Computed values

| compound | symmetry | system | theory | remark | added thermal resistivity at 300 K [m K/kW] |
|---|---|---|---|---|---|
| beta-Si3N4 | #176 | H(N), 2c (on the threefold axis) N site, charge -2, H relaxed off the site, like an interstitial beside a vacancy, no free-carrier scattering, 1e20 defects/cm³, averaged over directions | r2SCAN + T-matrix and Boltzmann transport | this method missed its lab check on dopants that give free carriers; the defect's scattering is probably a little low; this method makes the pure crystal's conductivity far too high | 5.3 |